| crystal | case | method | QTAIM atomic charge of O in the ground state [e] | O Bader charge variation ΔQ with respect to the perfect lattice [e] |
|---|---|---|---|---|
| monoclinic HfO₂ | nearest-neighbor La_Hf–Fᵢ pair, charge -2, atom: O with 2 Hf at 2.00 to 2.09 Å, 1 La at 2.35 Å, 1 F at 2.38 Å and 1 O at 2.39 Å, 2.3 Å from the defect | r²SCAN | -1.28 | 0.01 |